DFT results

TiSi2 in Cmcm, interstitial N, under 1 bar each of NH3 and H2, if no compound forms / PBEsol on rescaled r2SCAN geometries (remark: not checked against measurements) / log₁₀ c_eq (dissolved N atoms per host atom, T = 100 °C): -24.6 / log₁₀ c_eq (dissolved N atoms per host atom, T = 400 °C): -13.4 / log₁₀ c_eq (dissolved N atoms per host atom, T = 800 °C): -7.9